When the reaction N-H* + Hf(NMe2)4 → N-Hf(NMe2)3* + HNMe2 (Hf(NMe2)4 = tetrakis(dimethylamido)hafnium) at a full inhibitor layer of acetic acid (bound by AcOH + NH2* → C2H3O2* + NH3; 4.3 per nm²) on a-Si3N4 slab terminated by NH2 (4.3 nm⁻²) and NH (4.3 nm⁻²) (1.16 nm² of surface per supercell) is calculated with r²SCAN+rVV10 (remark: one patch of a glass that a learned potential made; the slab has a lower form), the Bader charge of the reacting H atom at the transition state is 0.46 e and the Bader charge of the reacting Hf atom at the transition state is 2.40 e.

When the reaction O-H* + Ru(acac)3 → O-Ru(acac)2* + Hacac (Ru(acac)3 = tris(acetylacetonato)ruthenium) at a full inhibitor layer of bis(dimethylamino)dimethylsilane (bound by SiMe2(NMe2)2 + H* → SiC4H12N* + C2H7N; 2.1 per nm²) on amorphous SiO2 with 4.1 OH per nm² (1.45 nm² cell) is calculated with r²SCAN+rVV10 (remark: one patch of a glass that a learned potential made; the slab has a lower form), the Bader charge of the reacting H atom at the transition state is 0.67 e and the Bader charge of the reacting Ru atom at the transition state is 1.71 e.

We ran r²SCAN+rVV10 on the reaction N-H* + Hf(NMe2)4 → N-Hf(NMe2)3* + HNMe2 (first ligand exchange) on aminated monoclinic HfO2(001), with 3.8 bridging NH2 and 3.8 bridging OH per nm² (1.06 nm² cell) and found that its Bader charge of the reacting H atom at the transition state is 0.47 e and its Bader charge of the reacting Hf atom at the transition state is 2.50 e.

When the reaction [C4H10O3P]H* + HfCl4 → [C4H10O3P]HfCl3* + HCl at a full inhibitor layer of butylphosphonic acid (bound by BuPO3H2 + OH* → PC4H10O3* + H2O; 3.4 per nm²) on OH-terminated amorphous TiO2 (4.1 OH nm⁻²) (1.46 nm² of surface per supercell) is calculated with r²SCAN+rVV10 (remark: an unconfirmed saddle; one patch of a glass that a learned potential made), the Bader charge of the reacting H atom at the transition state is 0.49 e, the Bader charge of the reacting O atom at the transition state is -1.49 e, the Bader charge of the reacting Hf atom at the transition state is 2.57 e and the Bader charge of the reacting Cl atom at the transition state is -0.52 e.